A neutral In-on-Ir antisite in Ba3Ir4In4 in I-42m (33-atom cell) was studied in GGA-PBEsol, where its DOS near EF (about ±0.4 eV) equals 0.649 states/eV per atom.
Within HSE06, monoclinic C3 N2 Ti8 in C2/m is found to have a DOS near EF (about ±0.4 eV) of 0.348 states/eV per atom.
A phosphorus dopant on a tellurium site in monoclinic Cu1 Sc4 Te1 in P21/m (25% P doping) was studied in HSE06, where its DOS near EF (about ±0.4 eV) equals 0.682 states/eV per atom.
N substituting for O (site 4 of 8) in Ca3LaTi4O12 in Pm (1 in 24) was studied in HISS, where its DOS near EF (about ±0.4 eV) equals 0.136 states/eV per atom.
Within GGA-PBEsol, a neutral indium-on-lanthanum antisite in orthorhombic Al1 In1 La1 in Pnma (24-atom simulation cell) is found to have a DOS near EF (about ±0.4 eV) of 0.647 states/eV per atom.
Within r²SCAN, a neutral carbon vacancy defect (next to 4 Mo and 2 W) in monoclinic C3 Mo5 W1 in Cm (36-atom simulation cell) is found to have a DOS near EF (about ±0.4 eV) of 0.470 states/eV per atom.
Co substituting for Ga in Ti2GaC MAX phase in P63/mmc (1 in 8) was studied in HISS, where its DOS near EF (about ±0.4 eV) equals 0.290 states/eV per atom, its spin polarization P close to the Fermi level equals 4.29 %, its total spin magnetic moment of the cell equals 2.718 Bohr magnetons and its highest spin magnetic moment among all atomic sites equals 2.596 Bohr magnetons.
triclinic C3 Ge1 Si3 Sn1 in P1 was studied in r²SCAN, where its DOS near EF (about ±0.4 eV) equals 0.118 states/eV per atom.
tetragonal Ag1 Cl5 F1 Te1 in I4mm was studied in GGA-PBEsol, where its DOS near EF (about ±0.4 eV) equals 0.152 states/eV per atom.
Within r²SCAN, the neutral gold self-interstitial in rhombohedral Al2 Au3 in R-3m (35-atom simulation cell) is found to have a DOS near EF (about ±0.4 eV) of 0.297 states/eV per atom.
Within MVS, tetragonal Co1 Ni2 Si3 in P4/mmm is found to have a DOS near EF (about ±0.4 eV) of 0.419 states/eV per atom.
tetragonal Ca2 Mg1 Pd3 Sb4 in P-4m2 was studied in GAM, where its DOS near EF (about ±0.4 eV) equals 0.382 states/eV per atom.
monoclinic As4 Hf2 Ni2 Pt2 Ti1 in Pm was studied in r2SCAN+rVV10, where its DOS near EF (about ±0.4 eV) equals 0.322 states/eV per atom.
Within r²SCAN, orthorhombic Pd5 Sn2 in Ibam is found to have a DOS near EF (about ±0.4 eV) of 0.364 states/eV per atom.
A neutral iron vacancy defect (site 3 of 4) in monoclinic Co5 Fe4 Ni7 in P2/m (32-atom simulation cell) was studied in HISS, where its DOS near EF (about ±0.4 eV) equals 0.188 states/eV per atom, its spin polarization P close to the Fermi level equals 8.17 %, its total spin magnetic moment of the cell equals 54.28 Bohr magnetons and its highest spin magnetic moment among all atomic sites equals 3.453 Bohr magnetons.
Within mBEEF, Ge substituting for Al (site 2 of 5) in In3Al5N6P2 in P3m1 (1 in 15) is found to have a DOS near EF (about ±0.4 eV) of 0.073 states/eV per atom.
Within GGA-PBEsol, a platinum dopant on a nickel site (site 3 of 5) in orthorhombic Fe3 Mn2 Ni7 in F222 (14.3% Pt doping) is found to have a DOS near EF (about ±0.4 eV) of 1.127 states/eV per atom, a spin polarization P close to the Fermi level of -17.28 %, a total spin magnetic moment of the cell of 18.23 Bohr magnetons and a highest spin magnetic moment among all atomic sites of 2.985 Bohr magnetons.
Within HSE06, triclinic Ca3 In4 Mg7 in P-1 is found to have a DOS near EF (about ±0.4 eV) of 0.386 states/eV per atom.
Within GGA-PBEsol, a neutral molybdenum-on-tantalum antisite in tetragonal Mo2 Ta1 Ti1 in P4/mmm (32-atom simulation cell) is found to have a DOS near EF (about ±0.4 eV) of 1.130 states/eV per atom.
Within r²SCAN, a neutral Al vacancy (next to 7 Al, 3 Rh and 1 Ti) in TiRh2Al8 in Immm (33-atom cell) is found to have a DOS near EF (about ±0.4 eV) of 0.398 states/eV per atom.
Within HSE06, a palladium dopant on an iridium site in hexagonal Al3 Ir1 in P63/mmc (5.56% Pd doping) is found to have a DOS near EF (about ±0.4 eV) of 0.177 states/eV per atom.
Mn substituting for Ir in Ca2IrInN in P4/mmm (1 in 6) was studied in r²SCAN, where its DOS near EF (about ±0.4 eV) equals 0.419 states/eV per atom, its spin polarization P close to the Fermi level equals 5.87 % and its highest spin magnetic moment among all atomic sites equals 3.066 Bohr magnetons.
Within r2SCAN+SOC, Zn substituting for Ga in Sc4Rh2Ga in R-3m (1 in 4) is found to have a DOS near EF (about ±0.4 eV) of 0.588 states/eV per atom.
A strontium dopant on a barium site in hexagonal Au1 Ba1 Mg1 in P-6m2 (substitution level 1/8) was studied in GGA-PBEsol, where its DOS near EF (about ±0.4 eV) equals 0.720 states/eV per atom.
Within GGA-PBEsol, tetragonal Ca2 Ge3 Mg1 Zn4 in P-4m2 is found to have a DOS near EF (about ±0.4 eV) of 0.223 states/eV per atom.
A tantalum dopant on a zirconium site in trigonal As2 Mn1 Sc3 Zr3 in P31m (substitution level 1/9) was studied in AM05, where its DOS near EF (about ±0.4 eV) equals 1.072 states/eV per atom.
A neutral silver vacancy defect (site 1 of 2) in orthorhombic Ag2 Pd1 in Pnma (36-atom simulation cell) was studied in HSE06, where its DOS near EF (about ±0.4 eV) equals 0.257 states/eV per atom.
A neutral gold-on-magnesium antisite in tetragonal Au2 Bi1 Mg1 in P4/mmm (32-atom simulation cell) was studied in MS0, where its DOS near EF (about ±0.4 eV) equals 0.343 states/eV per atom.
Within r²SCAN, pyrite-type PdS2 in Pa-3 is found to have a DOS near EF (about ±0.4 eV) of 0.572 states/eV per atom.
MoB in C2/c was studied in LDA (VWN), where its DOS near EF (about ±0.4 eV) equals 0.441 states/eV per atom.
Within optB88-vdW, an aluminum dopant on a cobalt site (6-fold site) in cubic Co7 Ge6 Ti4 in Im-3m (substitution level 1/14) is found to have a DOS near EF (about ±0.4 eV) of 0.862 states/eV per atom.
Within GGA-PBEsol, a neutral Hf vacancy in HfSbTe in C2/m (30-atom cell) is found to have a DOS near EF (about ±0.4 eV) of 0.340 states/eV per atom.